Computed values

Compound  Functional  Spacing [Å]
Rh(111) on Ta2O5(110) (B-type pentoxide structure)  r2SCAN+rVV10  2.09
K(110)/BaO(001) interface  r2SCAN+rVV10  2.91
Mo(110)/Zr-terminated SrZrO3(101) interface  r2SCAN+rVV10  1.78
In(101)/baddeleyite-type HfO2(−111) interface  r2SCAN+rVV10  2.26
Al(001)/rock salt-type TaN(110) interface  r2SCAN+rVV10  2.09
Tl(0001)/YPO4(100) interface  r2SCAN+rVV10  2.38
Rh(001)/TaN-terminated Ta2N(11−21) interface  r2SCAN+rVV10  1.91
Bi(0001)/CaWO4(001) interface  r2SCAN+rVV10  2.58
Cu(001)/LiCl(110) interface  r2SCAN+rVV10  2.45
Ba(110)/diamond-type C(111) interface  r2SCAN+rVV10  2.14
Pd(111) on Al2O3(11−20) (corundum structure)  r2SCAN+rVV10  1.83
Al(111)/NaF(001) interface  r2SCAN+rVV10  2.39
Sr(111)/MgO(001) interface  r2SCAN+rVV10  3.44
Ti(0001)/MgWO4(010) interface  r2SCAN+rVV10  1.03
Ir(111)/Sc2Si2O7(110) interface  r2SCAN+rVV10  2.13
Au(111) on Na2O(110) (antifluorite structure)  r2SCAN+rVV10  2.46